First-principles data

Crystal & Symmetry & Case & Functional & Result \\
\hline
TiW4Si3C8 & P3m1 & - & r2SCAN meta-GGA & mass density 8.354 g cm⁻³; average nearest-neighbor distance ⟨d$_{NN}$⟩ 1.951 Å; lattice parameter a 3.141 Å; unit cell dimension c 22.42 Å; average distance from the Ti site to its 4 nearest neighbors 2.016 Å \\
C$_{7}$H$_{8}$N$_{4}$S & P2$_{1}$ & at 2 gigapascals & HSE06+D3 & mass density 1.698 g cm⁻³; average nearest-neighbor distance ⟨d$_{NN}$⟩ 1.186 Å; shortest N–neighbor distance in the first coordination shell 1.025 Å; distance from nitrogen to the furthest atom in its first coordination sphere 1.444 Å; volumetric strain -13.40 % \\
NbMoSi$_{2}$C$_{4}$ & P3m1 & ordered, space group P3m1, 20% unlike pairs & r2SCAN meta-GGA & mass density 5.100 g cm⁻³; average nearest-neighbor distance ⟨d$_{NN}$⟩ 1.941 Å; lattice parameter a 3.174 Å; unit cell dimension c 21.88 Å \\
SrMoS$_{3}$ & Pm$\bar{3}$m & - & r2SCAN meta-GGA & mass density 4.327 g cm⁻³; average nearest-neighbor distance ⟨d$_{NN}$⟩ 2.573 Å; lattice parameter a 4.753 Å; average distance from the S site to its 2 nearest neighbors 2.376 Å \\